Simulation summary

tetragonal Zn2GeSiN4 (I-4, no. 82) / HSE06 / calculated widest band gap in the vicinity of the Fermi level 4.020 eV / calculated gap between the highest occupied and lowest unoccupied levels 4.020 eV
tetragonal intermetallic Hf2Au3Cu (P4mm, no. 99), (110) surface plane, 7.4 Å thick / r2SCAN / workfunction 4.45 eV
monoclinic scandium aluminum oxide (ScAlO3) (P21/m, no. 11), (010) surface plane, 6.5 Å thick / r2SCAN / surface energy 1.61 J m⁻²
rhombohedral cobalt titanium tin oxide (Co2TiSnO6) (R3, no. 146) / MACE-MPA-0 (machine-learned potential) / S-wave velocity of the polycrystalline material 3.239 km s⁻¹ / Debye temperature ΘD from the average sound velocity 483.1 K
tetragonal intermetallic Ti2TaSn (P42/mmc, no. 131), Mn(Ti) defect, on 1 of 16 sublattice sites / r2SCAN / spin polarization ratio near the Fermi energy -3.53 % / maximum local spin moment 3.595 μ_B
MgSc4PdCu2 (R-3m), Au substituting for Pd, 1 in 4 / HSE06 / N(E) within ~0.4 eV of EF 0.600 states/eV per atom
β-UNiO4 / r²SCAN+SOC / maximum local spin moment 1.617 μ_B / max. abs. orbital moment on a single atom 0.096 μ_B
YMnPdSi2, (100) film, about 8 Å thick, with Cu for the outermost Mn / PBEsol / workfunction 4.21 eV
tetragonal intermetallic Mg5AgSn4 (P4/mmm, no. 123), Mg(Sn) (q = 0) defect (site 1 of 2), 40-atom supercell, elemental reference states / r²SCAN+SOC (remark: doubtful: it includes the strain energy of another functional's geometry) / formation energy -0.12 eV
rhombohedral vanadium tin oxide (VSnO2) (R-3m, no. 166), (11-20) surface plane, 6.1 Å thick / HSE03 (remark: doubtful: this k-mesh is coarse for a metal) / workfunction 4.14 eV
W2MoSe4Te2 (Cm) / rev-vdW-DF2 / ΔEf -0.42 eV atom⁻¹
monoclinic Ge5Te6 (C2/m, no. 12), v(Ge) (q = 0) defect (site 1 of 3), simulation box of 33 atoms / rVV10 / avg. 1NN radial relaxation around the defect (+ outward, − inward) -0.063 Å / largest atomic shift in the host crystal 0.242 Å
rhombohedral Ba2AuO2I (R-3m, no. 166), (11-20) surface plane, 6.5 Å thick / HSE06 / surface energy 0.41 J m⁻²
tetragonal intermetallic Mg5Rh4Pt (P4/mmm, no. 123) / HSE06 / N(E) within ~0.4 eV of EF 0.322 states/eV per atom
trigonal gallium aluminum phosphide (GaAl2P3) (P3m1, no. 156), v(P) (q = 0) defect (next to 4 Al), simulation box of 24 atoms / r2SCAN (remark: doubtful: the k-mesh, or the interpolation on it, may be too coarse) / total spin moment ms of the cell 1.001 μ_B / maximum local spin moment 0.071 μ_B
orthorhombic lanthanum gallium silicide (La2GaSi3) (Fmmm, no. 69), K(La) defect (next to 4 Ga and 8 Si), x_K = 25% / r2SCAN / lattice parameter a 8.188 Å / b-axis lattice constant 9.177 Å / unit cell dimension c 14.36 Å / average nearest-neighbor distance at the 12-coordinate dopant site 3.320 Å / change in average atomic volume 1.690 %
rhombohedral calcium niobium oxide (CaNbO3) (R3c, no. 161), (11-20) surface plane, 8.3 Å thick / BEEF-vdW / N(E) within ~0.2 eV of EF 0.396 states/eV per atom
BaZnTiSe4 (P4/nbm) / mBEEF / calculated smallest valence-to-conduction band gap at the same k-point 2.396 eV
tetragonal hafnium zirconium oxide (HfZrO4) (I41md, no. 109), Ti(Hf) defect, on 1 of 4 sublattice sites / HSE06 / lattice parameter a 7.177 Å / unit cell dimension c 10.15 Å / average nearest-neighbor distance at the 4-coordinate dopant site 1.868 Å / change in average atomic volume -1.922 %
trigonal cadmium cobalt fluoride (CdCo2F6) (P-31m, no. 162), (10-10) surface plane, 4.5 Å thick / r2SCAN / conduction band minimum below the vacuum level 3.85 eV
hexagonal barium calcium sulfide (BaCaS2) (P63/mmc, no. 194), (11-20) surface plane, 6.2 Å thick / r2SCAN / surface energy 0.75 J m⁻²
Ti2TaNb3 (P-1), (010) surface, 5.3 Å film / HSE06 / calculated band gap Eg 0.00 eV
orthorhombic calcium platinum palladium silicide (Ca2Pt3PdSi4) (C222, no. 21) / PBEsol / N(E) within ~0.4 eV of EF 0.419 states/eV per atom
cubic calcium platinum silicide (CaPtSi) (P213, no. 198), Sn(Si) defect, on 1 of 16 sublattice sites / HSE06 / substitutional energy 0.82 eV